First-principles data

RbK2GdNb2O8 (P-3m1)
functional: r²SCAN
m_e*: 1.10 m_e

tetragonal Cu₄Al (I4/m, No. 87)
functional: r²SCAN
real part of the dielectric constant at a wavelength of 633 nm: -14
imaginary part of the dielectric function at 633 nm: 2.6

tetragonal Sc₂MgRh₅B₂ (P4/mbm, No. 127)
functional: r²SCAN
G: 88.4 GPa
E-modulus: 228 GPa
Poisson's ratio ν: 0.29
crystal density: 8.06 g/cc
bulk modulus B: 181 GPa
Ranganathan–Ostoja-Starzewski anisotropy index: 0.04

orthorhombic Ca₃Au₂Al₃ (Pnma, No. 62)
functional: r²SCAN
DOS(E_F): 0.58 per eV per atom

monoclinic Cs₂N₂Br (C2/m, No. 12)
functional: r²SCAN+rVV10
effective mass of holes in the a direction: 1.1 m_e
b-axis hole effective mass: 1.9 m_e
effective hole mass along the ab-plane normal: 11 m_e

CeMnIrSi2 (I-4m2)
functional: r²SCAN
formation energy: -0.91 eV/atom

monoclinic NdWO₄Cl (C2/m, No. 12)
functional: r²SCAN
remark: 4f levels left out
distance to the convex hull: 0.0 meV atom⁻¹
crystal density: 5.37 g/cc
formation energy per atom including spin-orbit coupling: -2.802 eV/atom

rhombohedral Bi₂GeTe₄ (R-3m, No. 166)
functional: r²SCAN+rVV10
energy separation between the two highest valence bands: 0.38 eV